First-principles data

When tricarbonyl(trimethylenemethane)ruthenium adsorbed on amorphous SiO2 with 4.1 Si-CH3 per nm² (1.45 nm² cell) is calculated with transition-state theory on optB88-vdW//r2SCAN+rVV10 (remark: not checked against measurements; one patch of a glass that a learned potential made; the slab may have a lower form), the Arrhenius E_a for molecular desorption at 250 °C is 0.60 eV, the log10 k_des (k_des in s⁻¹) for desorption of the intact molecule at 150 °C is 9.6, the log10 k_des (k_des in s⁻¹) for desorption of the intact molecule at 250 °C is 11.0, the log10 k_des (k_des in s⁻¹) for desorption of the intact molecule at 350 °C is 11.9 and the log10 k_des (k_des in s⁻¹) for desorption of the intact molecule at 450 °C is 12.6.

We ran transition-state theory on HSE06-D3(BJ)//r2SCAN+rVV10 on MoCl5 adsorbed on a full inhibitor layer of aniline (bound by aniline + OH* → C6H6N* + H2O; 4.2 per nm²) on amorphous HfO2 with 6.7 OH per 100 Å² of surface (1.19 nm² of surface per supercell) (remark: not checked against measurements; one patch of a glass that a learned potential made; the adsorbed precursor is ionized, so this holds only at about one per cell; with estimated vibrations) and found that its Arrhenius E_a for molecular desorption at 400 °C is 0.85 eV, its log10 k_des (k_des in s⁻¹) for desorption of the intact molecule at 250 °C is 8.3, its log10 k_des (k_des in s⁻¹) for desorption of the intact molecule at 400 °C is 10.2 and its log10 k_des (k_des in s⁻¹) for desorption of the intact molecule at 550 °C is 11.3.

We ran transition-state theory on optB88-vdW//r2SCAN+rVV10 on MoOF4 adsorbed on a full inhibitor layer of acetylacetone (enol) (bound by Hacac → C5H7O2* + ½ H2; 3.4 per nm²), less one molecule per cell, on bare TiN(100) (1.78 nm² cell) (remark: not checked against measurements; its electronic state is in doubt; with estimated vibrations) and found that its Arrhenius E_a for molecular desorption at 400 °C is 3.11 eV, its log10 k_des (k_des in s⁻¹) for desorption of the intact molecule at 250 °C is -11.6, its log10 k_des (k_des in s⁻¹) for desorption of the intact molecule at 400 °C is -4.9 and its log10 k_des (k_des in s⁻¹) for desorption of the intact molecule at 550 °C is -0.7.

We ran transition-state theory on rev-vdW-DF2//r2SCAN+rVV10 on phenylphosphonic acid adsorbed on bare Cu(111) (0.88 nm² cell) (remark: this method missed its lab check on desorption) and found that its Arrhenius E_a for molecular desorption at 250 °C is 1.00 eV, its log10 k_des (k_des in s⁻¹) for desorption of the intact molecule at 150 °C is 6.1, its log10 k_des (k_des in s⁻¹) for desorption of the intact molecule at 250 °C is 8.4, its log10 k_des (k_des in s⁻¹) for desorption of the intact molecule at 350 °C is 9.9 and its log10 k_des (k_des in s⁻¹) for desorption of the intact molecule at 450 °C is 11.0.

We ran transition-state theory on rev-vdW-DF2//r2SCAN+rVV10 on H2 adsorbed on amorphous TiO2 with 4.1 OH sites per square nanometer on which Ru(PhEt)(Et-chd) has chemisorbed by Ru-O bond formation and H transfer from surface O-H to the Et-chd ligand (1.46 nm² of surface per supercell) (remark: not checked against measurements; one patch of a glass that a learned potential made; the precursor's own reaction is doubtful) and found that its Arrhenius E_a for molecular desorption at 250 °C is 0.01 eV, its log10 k_des (k_des in s⁻¹) for desorption of the intact molecule at 150 °C is 12.5, its log10 k_des (k_des in s⁻¹) for desorption of the intact molecule at 250 °C is 12.6, its log10 k_des (k_des in s⁻¹) for desorption of the intact molecule at 350 °C is 12.6 and its log10 k_des (k_des in s⁻¹) for desorption of the intact molecule at 450 °C is 12.5.

When pyridine adsorbed on β-Si3N4(0001) with 6.0 OH/nm² and 6.0 NH/nm² (1.50 nm² of surface per supercell) is calculated with transition-state theory on HSE06-D3(BJ)//r2SCAN+rVV10 (remark: not checked against measurements; the slab has a lower form), the Arrhenius E_a for molecular desorption at 250 °C is 0.73 eV, the log10 k_des (k_des in s⁻¹) for desorption of the intact molecule at 150 °C is 7.6, the log10 k_des (k_des in s⁻¹) for desorption of the intact molecule at 250 °C is 9.3, the log10 k_des (k_des in s⁻¹) for desorption of the intact molecule at 350 °C is 10.4 and the log10 k_des (k_des in s⁻¹) for desorption of the intact molecule at 450 °C is 11.2.

We ran transition-state theory on rev-vdW-DF2//r2SCAN+rVV10 on trimethoxy(propyl)silane adsorbed on amorphous MoO3 with 4.1 OH per nm² (a model of molybdenum's native oxide) (1.46 nm² cell) (remark: not checked against measurements; one patch of a glass that a learned potential made) and found that its Arrhenius E_a for molecular desorption at 250 °C is 0.90 eV, its log10 k_des (k_des in s⁻¹) for desorption of the intact molecule at 150 °C is 9.0, its log10 k_des (k_des in s⁻¹) for desorption of the intact molecule at 250 °C is 11.1 and its log10 k_des (k_des in s⁻¹) for desorption of the intact molecule at 350 °C is 12.5.

We ran transition-state theory on r2SCAN+rVV10 on tetrakis(tert-butoxo)hafnium adsorbed on a full inhibitor layer of pyridine (bound by pyridine → pyridine*; 2.5 per nm²) on pristine Ru(0001) (1.57 nm² of surface per supercell) (remark: not checked against measurements; with estimated vibrations) and found that its Arrhenius E_a for molecular desorption at 250 °C is 1.12 eV, its log10(A_des / s⁻¹) for molecular desorption at 250 °C is 20.8, its log10 k_des (k_des in s⁻¹) for desorption of the intact molecule at 150 °C is 7.5, its log10 k_des (k_des in s⁻¹) for desorption of the intact molecule at 250 °C is 10.1 and its log10 k_des (k_des in s⁻¹) for desorption of the intact molecule at 350 °C is 11.8.

When GaCl3 adsorbed on amorphous Al2O3 with 7.2 OH per 100 Å² of surface (1.11 nm² of surface per supercell) is calculated with transition-state theory on HSE06-D3(BJ)//r2SCAN+rVV10 (remark: not checked against measurements; includes a surface proton's move; one patch of a glass that a learned potential made; the slab has a lower form), the Arrhenius E_a for molecular desorption at 250 °C is 2.17 eV, the log10 k_des (k_des in s⁻¹) for desorption of the intact molecule at 150 °C is -8.6, the log10 k_des (k_des in s⁻¹) for desorption of the intact molecule at 250 °C is -3.7, the log10 k_des (k_des in s⁻¹) for desorption of the intact molecule at 350 °C is -0.3 and the log10 k_des (k_des in s⁻¹) for desorption of the intact molecule at 450 °C is 2.1.

We ran transition-state theory on r2SCAN+rVV10 on trichloro(cyclopentadienyl)hafnium adsorbed on a full inhibitor layer of aniline (bound by aniline → C6H6N* + ½ H2; 2.0 per nm²) on pristine W(110) (1.48 nm² of surface per supercell) (remark: not checked against measurements; the adsorbed precursor has a lower state, perhaps behind a barrier; with estimated vibrations) and found that its Arrhenius E_a for molecular desorption at 250 °C is 1.01 eV, its log10(A_des / s⁻¹) for molecular desorption at 250 °C is 18.7, its log10 k_des (k_des in s⁻¹) for desorption of the intact molecule at 150 °C is 6.7, its log10 k_des (k_des in s⁻¹) for desorption of the intact molecule at 250 °C is 9.0 and its log10 k_des (k_des in s⁻¹) for desorption of the intact molecule at 350 °C is 10.5.

We ran transition-state theory on optB88-vdW//r2SCAN+rVV10 on tricarbonyl(cycloheptatriene)molybdenum adsorbed on a full inhibitor layer of aniline (bound by aniline → C6H6N* + ½ H2; 2.6 per nm²), less one molecule per cell, on pristine Mo(110) (1.54 nm² of surface per supercell) (remark: not checked against measurements; the adsorbed molecule has taken so much charge that it has all but reacted; with estimated vibrations) and found that its Arrhenius E_a for molecular desorption at 250 °C is 4.64 eV, its log10 k_des (k_des in s⁻¹) for desorption of the intact molecule at 150 °C is -34.0, its log10 k_des (k_des in s⁻¹) for desorption of the intact molecule at 250 °C is -23.4 and its log10 k_des (k_des in s⁻¹) for desorption of the intact molecule at 350 °C is -16.2.

We ran transition-state theory on optB88-vdW//r2SCAN+rVV10 on MoCl5 adsorbed on a full inhibitor layer of butylphosphonic acid (bound by BuPO3H2 + OH* → PC4H10O3* + H2O; 1.4 per nm²), less one molecule per cell, on W native oxide, modeled as a-WO3 with 4.1 OH/nm² (1.46 nm² of surface per supercell) (remark: not checked against measurements; one patch of a glass that a learned potential made; with estimated vibrations) and found that its Arrhenius E_a for molecular desorption at 400 °C is 1.01 eV, its log10 k_des (k_des in s⁻¹) for desorption of the intact molecule at 250 °C is 8.2, its log10 k_des (k_des in s⁻¹) for desorption of the intact molecule at 400 °C is 10.4 and its log10 k_des (k_des in s⁻¹) for desorption of the intact molecule at 550 °C is 11.7.